nitrogen on oxygen's site in a stack of monoclinic HfO2(001) sandwiched between TiN(111) electrodes, N = 6.3×10¹³ cm⁻², 1.1 Å from the electrode's outermost plane at interface 1, site with 2 Hf and 1 Ti bonds; HSE (remark: one site in one model; the defect moves or rebonds away from this site); number of Bader electrons that the electrode gains from the defect: -0.96; Bader charge of the N atom: -1.81 e
a-InGaZnO4 at a low density of 5.24 g/cm³, O atom (bonded to 1 Ga and 3 Zn; 3.52 Å from the defect) at an O vacancy holding one H (charge -1; as H on metal; the missing O was bonded to 1 In and 2 Zn; nearest metals In at 1.7 Å, Zn at 1.8 Å, Zn at 1.9 Å, Zn at 2.5 Å and Zn at 3.2 Å); HSE06 on r2SCAN geometries (remark: such values missed their lab check; a learned potential made the glass; metals trap two of the electrons, and in HSE06 such forms are almost never as stable as charge +1); quadrupole coupling C_Q of ¹⁷O: -3.17 MHz